At the r²SCAN level, tetragonal Si3W5 shows an orientation-averaged linear CTE (100 K) of 4.1 ppm/°C, an orientation-averaged linear CTE (200 K) of 6.0 ppm/°C, an orientation-averaged linear CTE (300 K) of 6.6 ppm/°C, an orientation-averaged linear CTE (400 K) of 7.0 ppm/°C, an orientation-averaged linear CTE (500 K) of 7.1 ppm/°C and an orientation-averaged linear CTE (700 K) of 7.3 ppm/°C.